Calculations on CsK3AuCl3 in No. 221 (under biaxial strain of +3% in the (111) plane, other dimensions fixed) with PET-OMat-S (machine-learned potential) yield a strain-induced change in total energy of 5.859 meV per atom and a mean in-plane stress (negative in compression) of 0.777 GPa.
Calculations on Hf2ZrS6 in No. 8 (under uniaxial strain of -1% in the [100] direction) with PET-OMAD-S (machine-learned potential) yield a strain-induced change in total energy of 0.644 meV per atom and a uniaxial stress (+ tensile, − compressive) of -0.940 GPa.
Calculations on RbInO2 in No. 166 (under uniaxial strain of +3% in the [0001] direction) with r2SCAN yield a strain-induced change in total energy of 6.572 meV per atom and a uniaxial stress (+ tensile, − compressive) of 4.707 GPa.
Calculations on ordered Hg0.5Zn0.5Se0.75Te0.25 in No. 8 ((001) biaxial strain, ε = +1.2%) with r2SCAN yield a strain-induced change in total energy of 1.678 meV per atom and a mean in-plane stress (negative in compression) of 0.814 GPa.
Calculations on HfPtPdCu in No. 119 ((001) biaxial strain, ε = +2.4%) with rMS-RPBEl (remark: doubtful) yield a strain-induced change in total energy of 12.70 meV per atom.
Calculations on wurtzite BeTe in No. 186 ((0001) biaxial strain, ε = +1.2%) with GFN1-xTB (tight binding) yield a strain-induced change in total energy of 4.060 meV per atom and a mean in-plane stress (negative in compression) of 2.478 GPa.
Calculations on SrPbF6 in R-3 (+2.25% shear strain between [1-100] and [11-20]) with r2SCAN yield a strain-induced change in total energy of 0.773 meV per atom and a σ_shear of 0.231 GPa.
Calculations on ordered RbCl0.25Br0.75 in No. 221 (under uniaxial strain of +2.4% in the [110] direction) with PET-MAD-S 1.6+D3(BJ) (machine-learned potential) yield a strain-induced change in total energy of 1.055 meV per atom and a uniaxial stress (+ tensile, − compressive) of 0.360 GPa.
Calculations on CsMg4PAs2 in No. 123 (under biaxial strain of +2% in the (100) plane, other dimensions fixed) with MACE-MPA-0 (machine-learned potential) yield a strain-induced change in total energy of 3.424 meV per atom and a mean in-plane stress (negative in compression) of 1.007 GPa.
With r2SCAN, we obtain for gamma-CsPbI3 in No. 62 (under uniaxial strain of -0.8% in the [100] direction) a strain-induced change in total energy of 0.089 meV per atom and a uniaxial stress (+ tensile, − compressive) of -0.077 GPa.
Calculations on B7NP6 in No. 119 (under uniaxial strain of -2.4% in the [001] direction) with PET-MAD-S 1.6 (machine-learned potential) yield a strain-induced change in total energy of 6.636 meV per atom and a uniaxial stress (+ tensile, − compressive) of -7.938 GPa.
With EAM (force field), we obtain for A15 Ta3Au in No. 223 ((001) biaxial strain, ε = +1%) a strain-induced change in total energy of 3.594 meV per atom and a mean in-plane stress (negative in compression) of 3.012 GPa.
With LDA, we obtain for Ga2AlP2As in No. 119 ((001) biaxial strain, ε = -1.5%) a strain-induced change in total energy of 4.053 meV per atom and a mean in-plane stress (negative in compression) of -2.082 GPa.
With PET-OMat-S+D3(BJ) (machine-learned potential), we obtain for Ba2Er2O5 in No. 12 ((010) biaxial strain, ε = +0.75%) a strain-induced change in total energy of 0.739 meV per atom and a mean in-plane stress (negative in compression) of 0.890 GPa.
With GAM, we obtain for Pt3Au6ZnHg2 in No. 35 ((100) biaxial strain, ε = -2%) (remark: doubtful) a strain-induced change in total energy of 4.766 meV per atom.
With PET-OMat-S (machine-learned potential), we obtain for Ba4Hf3O10 in No. 139 (+2.25% shear deformation between [100] and [001]) a strain-induced change in total energy of 1.598 meV per atom and a σ_shear of 1.461 GPa.
With PET-OMAD-S+D3(BJ) (machine-learned potential), we obtain for Al3P2As in I-4m2 (+3% biaxial strain in the (001) plane, other dimensions held) a strain-induced change in total energy of 19.97 meV per atom and a mean in-plane stress (negative in compression) of 4.850 GPa.
With r2SCAN+D3(BJ), we obtain for Bi3S3O2 in I4/mmm (+1.6% biaxial strain in the (001) plane) a strain-induced change in total energy of 6.467 meV per atom and a mean in-plane stress (negative in compression) of 3.089 GPa.
Calculations on ordered Cd0.4Zn0.6S0.2Se0.8 in No. 160 (under biaxial strain of -4.5% in the (11-20) plane, other dimensions fixed) with PET-OMat-S+D3(BJ) (machine-learned potential) yield a strain-induced change in total energy of 45.48 meV per atom and a mean in-plane stress (negative in compression) of -7.178 GPa.
With MACE-MPA-0 (machine-learned potential), we obtain for LaZnPO in No. 166 (under uniaxial strain of -3% in the [11-20] direction) a strain-induced change in total energy of 6.675 meV per atom and a uniaxial stress (+ tensile, − compressive) of -3.851 GPa.
With PBEsol, we obtain for ordered CuAlSe0.5S0.5Te in No. 5 (under uniaxial strain of +1.5% in the [010] direction) a strain-induced change in total energy of 0.758 meV per atom and a uniaxial stress (+ tensile, − compressive) of 0.715 GPa.
Calculations on HfTiSi2O8 in C222 (-2.25% uniaxial strain along [010]) with r2SCAN+D3(BJ)-ATM yield a strain-induced change in total energy of 3.803 meV per atom and a uniaxial stress (+ tensile, − compressive) of -5.083 GPa.
Calculations on Cd2Zn4S3Se3 in No. 156 ((10-10) biaxial strain, ε = +0.5%) with LDA yield a strain-induced change in total energy of 0.304 meV per atom and a mean in-plane stress (negative in compression) of 0.589 GPa.
Calculations on P2Se in No. 11 ((001) biaxial strain, ε = -0.75%) with LDA yield a strain-induced change in total energy of 1.194 meV per atom and a mean in-plane stress (negative in compression) of -1.153 GPa.